First-principles data

HISS predicts that Cr<sub>3</sub>B<sub>2</sub> (P4/mbm, No. 127) has a D(E) averaged from about 0.4 eV below to about 0.4 eV above E<sub>F</sub> of 0.421 states/eV per atom.
HSEsol predicts that a neutral N interstitial in TaNi7 (P-6m2) (24-atom cell) has a D(E) averaged from about 0.4 eV below to about 0.4 eV above E<sub>F</sub> of 0.538 states/eV per atom.
r2SCAN gives As substituting for Ge in BaNi2Ge (P63/mmc) (1 in 8) a D(E) averaged from about 0.4 eV below to about 0.4 eV above E<sub>F</sub> of 0.666 states/eV per atom.
HISS predicts that C substituting for N in Zr6N (C2/m) (1 in 4) has a D(E) averaged from about 0.4 eV below to about 0.4 eV above E<sub>F</sub> of 0.497 states/eV per atom.
LDA predicts that Pd<sub>Ni</sub> (12-fold site) in MgNi<sub>3</sub> (P-4m2, No. 115) (x_Pd = 5.56%) has a D(E) averaged from about 0.4 eV below to about 0.4 eV above E<sub>F</sub> of 1.162 states/eV per atom.
mBEEF gives Sb<sub>Au</sub><sup>0</sup> (8-fold site) in Ca<sub>4</sub>Au<sub>3</sub>Sb (I4/mmm, No. 139) (supercell of 32 atoms) a D(E) averaged from about 0.4 eV below to about 0.4 eV above E<sub>F</sub> of 0.360 states/eV per atom.
r2SCAN predicts that Si<sub>C</sub> (site 5 of 6) in Cr<sub>3</sub>Ta<sub>2</sub>NbC<sub>6</sub> (P3m1, No. 156) (1 in every 24 substituted) has a D(E) averaged from about 0.4 eV below to about 0.4 eV above E<sub>F</sub> of 0.359 states/eV per atom, a spin polarization near the Fermi level of 24.98 %, a net spin magnetic moment per cell of 22.77 μ_B and a largest atomic spin magnetic moment of 2.345 μ_B.
PBEsol gives NiPS (P2<sub>1</sub>/c, No. 14) a D(E) averaged from about 0.4 eV below to about 0.4 eV above E<sub>F</sub> of 0.553 states/eV per atom, a Hill shear modulus of 59.35 GPa, a Hill Young's modulus E<sub>H</sub> of 155.9 GPa, a polycrystalline Poisson's ratio ν (Hill average) of 0.314, a polycrystalline longitudinal elastic wave velocity v<sub>l</sub> of 6.746 km s⁻¹ and a shear sound speed (polycrystalline) of 3.515 km s⁻¹.
LDA gives Ir<sub>5</sub>Rh<sub>3</sub> (Cmmm, No. 65) a D(E) averaged from about 0.4 eV below to about 0.4 eV above E<sub>F</sub> of 1.096 states/eV per atom.
PBEsol predicts that ZrTi<sub>2</sub>NiSi<sub>4</sub> (Pm, No. 6) has a D(E) averaged from about 0.4 eV below to about 0.4 eV above E<sub>F</sub> of 0.588 states/eV per atom.
LDA predicts that Cd<sub>Zr</sub> in β-zirconium monosilicide (Cmcm, No. 63) (x_Cd = 25%) has a D(E) averaged from about 0.4 eV below to about 0.4 eV above E<sub>F</sub> of 0.470 states/eV per atom.
PBEsol gives MgPt<sub>6</sub>Pd (Fm-3m, No. 225) a D(E) averaged from about 0.4 eV below to about 0.4 eV above E<sub>F</sub> of 0.973 states/eV per atom.
HISS+SOC gives Cd<sub>Sb</sub> (9-fold site) in Ti<sub>2</sub>SiSb<sub>3</sub> (P-4m2, No. 115) (1 in every 12 substituted) a D(E) averaged from about 0.4 eV below to about 0.4 eV above E<sub>F</sub> of 0.307 states/eV per atom.
PBEsol predicts that Ti substituting for In in In6GaN7 (R-3) (1 in 12) has a D(E) averaged from about 0.4 eV below to about 0.4 eV above E<sub>F</sub> of 0.165 states/eV per atom.
PBEsol gives Y2Zn6Ge3 (P31m) a D(E) averaged from about 0.4 eV below to about 0.4 eV above E<sub>F</sub> of 0.180 states/eV per atom.
HISS gives Pt<sub>Ni</sub> (next to 3 Ge) in La<sub>2</sub>Ni<sub>2</sub>GeSi (P-6m2, No. 187) (1 in every 8 substituted) a D(E) averaged from about 0.4 eV below to about 0.4 eV above E<sub>F</sub> of 0.550 states/eV per atom.
WC gives Sc<sub>Nb</sub> in D022 niobium trialuminide (x_Sc = 20%) a D(E) averaged from about 0.4 eV below to about 0.4 eV above E<sub>F</sub> of 0.296 states/eV per atom.
HSE06 predicts that Sc<sub>6</sub>C<sub>2</sub>PSe<sub>3</sub> (P-1, No. 2) has a D(E) averaged from about 0.4 eV below to about 0.4 eV above E<sub>F</sub> of 0.191 states/eV per atom.
HSE06 predicts that Ag<sub>Cu</sub> in Sc<sub>4</sub>PtCu<sub>2</sub>Al (R-3m, No. 166) (1 in every 8 substituted) has a D(E) averaged from about 0.4 eV below to about 0.4 eV above E<sub>F</sub> of 0.509 states/eV per atom.
HSE06 gives I<sub>Se</sub> in Hf<sub>5</sub>Se<sub>4</sub> (I4/m, No. 87) (1 in every 12 substituted) a D(E) averaged from about 0.4 eV below to about 0.4 eV above E<sub>F</sub> of 0.325 states/eV per atom.
rVV10 gives Cl substituting for S in Sn3Ge2S2Se8 (P-3m1) (1 in 6) a D(E) averaged from about 0.4 eV below to about 0.4 eV above E<sub>F</sub> of 0.389 states/eV per atom.
PBEsol predicts that Ni<sub>Si</sub><sup>0</sup> in Ni<sub>9</sub>ZnSi<sub>2</sub> (P4/mmm, No. 123) (supercell of 48 atoms) has a D(E) averaged from about 0.4 eV below to about 0.4 eV above E<sub>F</sub> of 1.016 states/eV per atom, a spin polarization near the Fermi level of -25.55 %, a net spin magnetic moment per cell of 8.964 μ_B and a largest atomic spin magnetic moment of 0.670 μ_B.
r2SCAN+SOC gives V<sub>Ga</sub><sup>0</sup> in TiIrRhGa (I-4m2, No. 119) (supercell of 32 atoms) a D(E) averaged from about 0.4 eV below to about 0.4 eV above E<sub>F</sub> of 0.340 states/eV per atom.
BEEF-vdW gives Ca<sub>3</sub>Ni<sub>6</sub>Cu<sub>2</sub>Al (C2/m, No. 12) a D(E) averaged from about 0.4 eV below to about 0.4 eV above E<sub>F</sub> of 0.630 states/eV per atom.